When an erbium-on-yttrium substitution (Er$_{\mathrm{Y}}$) in trigonal YOF is calculated with DD-RSH-CAM, the distance from the Er atom to its nearest neighbour, O (charge 0) is 2.27 Å, the displacement of the Er atom from the lattice site (charge 0) is 0.00 Å, the distance from the Er atom to its nearest neighbour, O (charge -1) is 2.27 Å, the displacement of the Er atom from the lattice site (charge -1) is 0.06 Å, the distance from the Er atom to its nearest neighbour, O (charge -2) is 2.26 Å and the displacement of the Er atom from the lattice site (charge -2) is 0.13 Å.